Calculated properties

- KH$_2$S$_4$ (P1): r²SCAN+rVV10 shortest H–S distance 1.36 Å, nearest-neighbour spacing d(S–S) 2.07 Å, shortest K–S distance 3.05 Å
- BaB2S4 (R-3): r²SCAN+rVV10 formation enthalpy -1.13 eV per atom
- Cs2SrV4O12 (P4/mmm): r2SCAN m$_h$ (∥ ab) 4.8 m₀, m$_h$* along c 2.4 m₀
- Na$_2$AgSnBr$_5$ (Cmc2$_1$): r²SCAN+rVV10 shortest Ag–Br distance 2.62 Å, shortest Sn–Br distance 2.77 Å, shortest Na–Br distance 2.98 Å